Calculated properties

LAK predicts that a 2D form of Hf2TiS5Se has an ionization potential (IP) of 6.4 eV.
r2SCAN+rVV10+SOC gives Ca2GeS4 (space group Fddd) (remark: doubtful: it includes the strain energy of another functional's geometry) a ΔE_f of -1.6 eV atom⁻¹.
HSE06 predicts that neutral interstitial O (O_i) in MoRh2 intermetallic (space group Cmcm) (36-atom supercell, Rh-rich conditions) (remark: doubtful: it includes the strain energy of another functional's geometry) has an energy of formation of 0.4 eV.
r2SCAN predicts that the (100) surface of La4CoTe2 (space group I4/mmm) (12.1 Å film) has a WF of 2.5 eV.
HSE06 gives the arsenopyrite-type FeAsSe(010) surface (film thickness 14.5 Å) a calculated energy band gap of 0.4 eV. In the lab, bulk FeAsSe (arsenopyrite type, P21/c) shows a band gap of 0.6 eV (ceramic, thermal gap, from data at 600-900 K, resistivity versus temperature).
PBEsol predicts that an Al-for-In substitution (Al_In) in Ca2Au3InGa4 intermetallic (space group P-4m2) (on 1 of 4 sublattice sites) has a substitutional energy of -0.3 eV.
r2SCAN predicts that a (110) slab of MgVCo2 intermetallic (space group P4/mmm) (film thickness 6.1 Å) (remark: doubtful) has a near-Fermi-level density of states (DOS, window half-width ≈ 0.2 eV) of 0.795 states/eV per atom, a spin polarization P close to the Fermi level of -41.37 % and a maximum local spin moment of 1.474 Bohr magnetons.
r2SCAN predicts that a Pd-for-Rh substitution (Pd_Rh) (next to 6 Rh and 6 Ru) in Ru3RhPt intermetallic (space group P3m1) (Pd doping level: 16.7%) has a near-Fermi-level density of states (DOS, window half-width ≈ 0.4 eV) of 1.057 states/eV per atom.
rev-vdW-DF2 predicts that a sheet of WSnS2Se2 (remark: doubtful) has a WF of 5.9 eV.
SCAN+rVV10 predicts that a (001) slab of potassium gallium selenide KGaSe2 (space group C2/c) (film thickness 5.4 Å) has a calculated energy band gap of 2.8 eV.
mTASK predicts that the AuSnSbTe3(010) surface (space group P2_1/m) (film thickness 8.6 Å) has an ionization potential (IP) of 4.6 eV.
r2SCAN+SOC predicts that a neutral C vacancy (V_C) (site 1 of 2) in niobium titanium carbide Nb2TiC3 (space group C2/m) (supercell size: 36 atoms, reference: pure elements) (remark: doubtful: it includes the strain energy of another functional's geometry) has an energy of formation of 0.3 eV.
MACE-MPA-0 (machine-learned potential) predicts that FeIr2Ni8 intermetallic (space group C2/m) has a ΔE_f of 0.0 eV atom⁻¹.
mTASK gives the palladium thallium chloride PdTl2Cl6 (space group Fm-3m) an electron effective mass of 1.10 m_e.
r2SCAN gives a Ru-for-Fe substitution (Ru_Fe) (next to 8 Fe) in iron silicide Fe2Si (space group P-3m1) (on 1 of 24 sublattice sites) (remark: doubtful) a near-Fermi-level density of states (DOS, window half-width ≈ 0.4 eV) of 0.435 states/eV per atom, a spin polarization P close to the Fermi level of 25.51 %, a total magnetic moment per cell of 24.12 Bohr magnetons and a maximum local spin moment of 2.818 Bohr magnetons.
HSE12 predicts that a (001) slab of niobium nickel boride NbNiB2 (space group Pnma) (film thickness 4.1 Å) (remark: doubtful: it includes the strain energy of another functional's geometry) has a surface energy σ of 3.1 J/m^2.
r2SCAN gives a Sn-for-Bi substitution (Sn_Bi) in copper bismuth selenide Cu3BiSe4 (space group I-42m) (on 1 of 4 sublattice sites) a near-Fermi-level density of states (DOS, window half-width ≈ 0.4 eV) of 0.533 states/eV per atom.
r2SCAN gives a (0001) slab of chromium carbide Cr3C2 (space group R-3c) (film thickness 4.5 Å) (remark: doubtful) a surface energy σ of 2.8 J/m^2.
PBEsol predicts that the (010) surface of IrIn (space group C2/m) (8.9 Å film) has a WF of 4.7 eV.
r2SCAN predicts that a Sn-for-Se substitution (Sn_Se) in NaCl-type MgSe (on 1 of 27 sublattice sites) has an a-axis lattice constant of 5.497 Å, a doped-site bond distance d_avg, averaged over the 6 nearest neighbours of 2.874 Å and a change in cell volume per atom of 1.315 %.
r2SCAN gives Sr3LiIn2 (space group P2/m) a bulk modulus B of 24 GPa.
PBEsol predicts that RuPSe (space group P2_1/c) has a ΔE_f of -0.5 eV atom⁻¹.
r2SCAN predicts that a neutral Hf-on-Ti antisite defect (Hf_Ti) in hafnium titanium vanadium nitride Hf2Ti2VN5 (space group R-3m) (supercell size: 40 atoms, reference: pure elements) (remark: doubtful) has an energy of formation of -0.2 eV.
PBEsol predicts that the (10-10) surface of Ti3Co2Cu (space group P-3m1) (10.9 Å film) has a magnetic moment per atom of 0.0 μ_B/atom.